Simulation summary

With r²SCAN+SOC, we obtain for a neutral missing zinc atom (next to 1 Au, 1 Sr and 12 Zn) in SrAuZn11 (space group P-1) (26-atom cell) a density of states N(E) averaged over approximately EF ± 0.4 eV of 0.318 states/eV per atom.
Calculations on a hafnium-for-niobium substitution (14-fold site) in Nb4W2Mo3 (space group P-3m1) (1 in 16) with v2-sregTM (remark: doubtful: the average over energy may be far from the value at the Fermi level itself, and can even change the other way) yield a density of states N(E) averaged over approximately EF ± 0.4 eV of 0.638 states/eV per atom.